Computed values

1. (100) orthorhombic N2NbY surface (Pnma), 8.4 Å film: DFT (PBEsol) (remark: doubtful: this method may have relaxed the cell to another structure than the given one) D(E) averaged from about 0.2 eV below to about 0.2 eV above EF 0.437 states/eV per atom
2. rhombohedral BNbSe (R-3m), 2D sheet, 2 layers: rev-vdW-DF2 D(E) averaged from about 0.2 eV below to about 0.2 eV above EF 0.249 states/eV per atom
3. Mn3Rh2Pt (P-3m1), (10-10) surface, 3.7 Å film: DFT (PBEsol) D(E) averaged from about 0.2 eV below to about 0.2 eV above EF 1.282 states/eV per atom, spin polarisation in the vicinity of the Fermi level 27.73 %, highest spin moment of any atom 4.033 μ_B
4. ScHfP2 (I41/amd), (110) surface, 9.2 Å film: DFT-LDA D(E) averaged from about 0.2 eV below to about 0.2 eV above EF 0.360 states/eV per atom
5. (100) monoclinic Au3Si2Sr surface (C2/m), 7.3 Å film: DFT (PBEsol) D(E) averaged from about 0.2 eV below to about 0.2 eV above EF 0.369 states/eV per atom
6. NbCoGe (P63mc), (11-20) surface, 8.0 Å film: DFT-LDA D(E) averaged from about 0.2 eV below to about 0.2 eV above EF 0.849 states/eV per atom
7. (100) tetragonal NbSi2Ta2 surface (P4/mbm), 6.7 Å film: MS-B86bl D(E) averaged from about 0.2 eV below to about 0.2 eV above EF 0.927 states/eV per atom
8. (100) tetragonal MnNi3 surface (I4/mmm), 3.5 Å film: DFT (PBEsol) (remark: not the ground state) D(E) averaged from about 0.2 eV below to about 0.2 eV above EF 1.241 states/eV per atom, highest spin moment of any atom 3.745 μ_B
9. Ti4AuAsN2 (P-6m2), (11-20) surface, 6.1 Å film: rev-vdW-DF2 D(E) averaged from about 0.2 eV below to about 0.2 eV above EF 0.603 states/eV per atom
10. Fe2Co3, (0001) film, about 8 Å thick ({111} on the underlying cubic axes), with Pd for the outermost Co: DFT (PBEsol) D(E) averaged from about 0.2 eV below to about 0.2 eV above EF 0.812 states/eV per atom, spin polarisation in the vicinity of the Fermi level -73.53 %, highest spin moment of any atom 2.890 μ_B
11. (001) monoclinic C2Mo2NbW surface (P21), 18.2 Å film: SOGGA D(E) averaged from about 0.2 eV below to about 0.2 eV above EF 0.613 states/eV per atom
12. (100) monoclinic FeSc5 surface (C2/m), 15.3 Å film: r2SCAN+rVV10 D(E) averaged from about 0.2 eV below to about 0.2 eV above EF 1.115 states/eV per atom